First-principles data

r²SCAN run on Ni2GaAl2 (space group P-3m1) finished: C11 = 262 GPa, C12 = 100 GPa, C13 = 74.1 GPa, C33 = 305 GPa, C44 = 99.5 GPa, C14 = -7.8 GPa
r²SCAN run on ScPd2Si2 (space group I4/mmm) finished: bare conduction-electron plasma energy Ep = 5.37 eV, smallest principal Drude plasma energy ħω_p = 4.41 eV, ħω of the lowest plasmon = 16.44 eV, plasmonic quality factor −ε1/ε2 at 633 nm = 0.19, αs (opaque sample) = 40 %, fraction of daylight transmitted by a 10-nm-thick film = 33 %
HSE run on C10H18CaCl2N2O4 (space group P21/c) finished: calculated band gap Eg = 6.67 eV
r²SCAN shifted to the HSE06 gap run on Na4PbS4 (space group P-421c) finished: calculated excess of the optical onset over the energy gap = 0.07 eV, threshold energy for direct absorption of 10 per micrometer = 2.82 eV, coefficient of direct absorption for 589 nm light = 0.00 per μm, maximum theoretical PV efficiency for a 0.5-micrometer-thick absorber (direct absorption only) = 13.0 %
r²SCAN+rVV10 run on TlBa2BiS5 (thallium barium bismuth sulfide) (space group Cmc21) finished: band center ε_6s − E_VBM of occupied Bi states = -9.67 eV, number of 6p electrons per bismuth atom in filled states = 2.2, number of 3p electrons per sulfur atom in filled states = 4.9, band center ε_3p − E_VBM of occupied S states = -1.78 eV
r²SCAN run on Zr2TaRu5Si2 (zirconium tantalum ruthenium silicide) (space group P4/mbm) finished: B0 = 235 GPa
r²SCAN+rVV10 run on Sr8Bi5I (space group I-4) finished: elastic shear modulus = 19.5 GPa, Young's modulus = 48.3 GPa, negative ratio of transverse to axial strain = 0.24, density = 5.98 g/cm3, inverse volume compressibility = 30.9 GPa, universal anisotropy index A^U = 0.27
r²SCAN run on Mn-Zn-Ga compound MnZn2Ga (space group P4/mmm) finished: PDOS(EF) of manganese 3d orbitals per eV per atom of Mn = 0.59, PDOS(EF) of zinc 3d orbitals per eV per atom of Zn = 0.009, PDOS(EF) of gallium 4s orbitals per eV per atom of Ga = 0.061, PDOS(EF) of gallium 4p orbitals per eV per atom of Ga = 0.25
r²SCAN+U run on PbCuCo2F8 (lead copper cobalt fluoride) (space group Cmmm) finished: EFG Vzz (Co) = -9.13 ×10²¹ V/m², electric field gradient asymmetry η at the cobalt nucleus = 0.16, Co quadrupolar coupling magnitude = 92.7 MHz, Co NQR frequency ν_NQR (highest line) = 19.8 MHz
r²SCAN+rVV10 run on C16H20MnN10O4S2 (space group P-1) finished: electron DOS mass mde = 4.6 m_0, effective density of states for electrons at T = 300 K = 2.5e+20 cm⁻³, ΔE to next CB (same spin) = 0.16 eV, opposite-spin CB edge relative to the overall CB minimum = 0.02 eV, hole DOS mass mdh = 13 m_0, Nv at 300 K = 1.2e+21 cm⁻³
r²SCAN run on Mg2Ir3P (magnesium iridium phosphide) (space group R-3m) finished: elastic shear modulus = 87.5 GPa, Young's modulus = 229 GPa, negative ratio of transverse to axial strain = 0.31, density = 12 g/cm3, inverse volume compressibility = 198 GPa, universal anisotropy index A^U = 0.57
r²SCAN run on Ru2Zn6Ge (ruthenium zinc germanide) (space group C2/m) finished: EFG Vzz (Ru) = 4.81 ×10²¹ V/m², electric field gradient asymmetry η at the ruthenium nucleus = 0.91, Ru quadrupolar coupling magnitude = 53.5 MHz, Ru NQR frequency ν_NQR (highest line) = 14.4 MHz, EFG Vzz (Ge) = 21.0 ×10²¹ V/m², electric field gradient asymmetry η at the germanium nucleus = 0.43
r²SCAN run on La2Ir3AuSb4 (lanthanum iridium gold antimonide) (space group P-4m2) finished: interband contribution to ε2 at 0.5 eV = 49, interband contribution to ε2 at 0.75 eV = 28, interband contribution to ε2 at 1 eV = 21, interband contribution to ε2 at 1.25 eV = 18, interband contribution to ε2 at 1.5 eV = 15, interband contribution to ε2 at 2 eV = 12
r²SCAN+rVV10 shifted to the HSE06 gap run on FrAgUSe3 (space group Cmcm) finished: long-wavelength refractive index = 2.38, high-frequency dielectric constant = 5.66, real refractive index (589 nm) = 2.61, long-wavelength Δn = 0.280, Δn(589 nm) = 0.529, threshold energy for direct absorption of 1 per micrometer = 2.29 eV
r²SCAN+rVV10 run on ordered Cd0.75Zn0.25Br2 (space group R-3m) finished: EFG Vzz (Cd) = 1.60 ×10²¹ V/m², electric field gradient asymmetry η at the cadmium nucleus = 0.16, EFG Vzz (Zn) = 0.123 ×10²¹ V/m², electric field gradient asymmetry η at the zinc nucleus = 0.00, Zn quadrupolar coupling magnitude = 0.362 MHz, Zn NQR frequency ν_NQR (highest line) = 0.109 MHz
r²SCAN run on BaLu2O4 (barium lutetium oxide) (space group Pnma) finished: C44 = 68.6 GPa, C55 = 69.2 GPa, C66 = 64.2 GPa
r²SCAN+rVV10 run on C14N4Cl4F6 (space group P-1) finished: mean Bader basin volume V_Bader of C = 7.3 Å3, mean Bader basin volume V_Bader of N = 16.2 Å3, mean Bader basin volume V_Bader of Cl = 27.3 Å3, mean Bader basin volume V_Bader of F = 15.1 Å3
r²SCAN+U run on Li6Co2OF11 (space group P1) finished: local magnetic moment on O = -0.23 μB
r²SCAN run on Sr4Al6O12Te (space group I-43m) finished: conduction-band effective mass = 0.39 m_0
r²SCAN run on Ba2CaMgAl2F14 (space group C2/c) finished: EFG Vzz (Ba) = 4.72 ×10²¹ V/m², electric field gradient asymmetry η at the barium nucleus = 0.57, Ba quadrupolar coupling magnitude = 26.9 MHz, Ba NQR frequency ν_NQR (highest line) = 14.2 MHz, EFG Vzz (Ca) = -3.87 ×10²¹ V/m², electric field gradient asymmetry η at the calcium nucleus = 0.49
r²SCAN+U run on CrSO4 (space group Cmcm) finished: largest sphere-integrated spin magnetisation = 3.15 μB, E(best non-AM order) − E(best AM order) = -5.5 meV per magnetic atom
r²SCAN run on Ca-Au-Zn-Al compound Ca2Au4Zn3Al (space group P-4m2) finished: B0 = 78 GPa
r²SCAN+rVV10 shifted to the HSE06 gap run on RbSrPS4 (space group P21/m) finished: threshold energy for direct absorption of 1 per micrometer = 4.15 eV, calculated excess of the optical onset over the energy gap = 0.47 eV, threshold energy for direct absorption of 10 per micrometer = 4.70 eV, coefficient of direct absorption for 589 nm light = 0.00 per μm, maximum theoretical PV efficiency for a 0.5-micrometer-thick absorber (direct absorption only) = 0.0 %
r²SCAN+rVV10 run on Tl2LaNpSe4 (thallium lanthanum neptunium selenide) (space group P2/m) finished: magnitude of ms(Np) with SOC = 3.59 μB